DFT results

Ca3Ag2Sn intermetallic (No. 164) was studied in r²SCAN (remark: metallic, and in good metals electrons carry most of the heat), where its K/G equals 1.69, its longitudinal wave velocity equals 3.95 km/s, its transverse speed of sound equals 2.27 km/s, its mean acoustic wave velocity equals 2.53 km/s, its Debye temperature equals 254 K and its κL,min equals 0.54 W m⁻¹ K⁻¹. Sc7Mg2 intermetallic (No. 162) was studied in r²SCAN (remark: metallic, and in good metals electrons carry most of the heat), where its K/G equals 2.16, its longitudinal wave velocity equals 5.54 km/s, its transverse speed of sound equals 2.96 km/s, its mean acoustic wave velocity equals 3.31 km/s, its Debye temperature equals 338 K and its κL,min equals 0.75 W m⁻¹ K⁻¹. Hf3Ti intermetallic (No. 194) was studied in r²SCAN (remark: metallic, and in good metals electrons carry most of the heat), where its K/G equals 1.90, its longitudinal wave velocity equals 4.06 km/s, its transverse speed of sound equals 2.26 km/s, its mean acoustic wave velocity equals 2.51 km/s, its Debye temperature equals 271 K and its κL,min equals 0.62 W m⁻¹ K⁻¹. O8P2SrTi (No. 12) was studied in r²SCAN, where its K/G equals 1.47, its longitudinal wave velocity equals 6.43 km/s, its transverse speed of sound equals 3.84 km/s, its mean acoustic wave velocity equals 4.25 km/s, its Debye temperature equals 539 K and its κL,min equals 1.4 W m⁻¹ K⁻¹.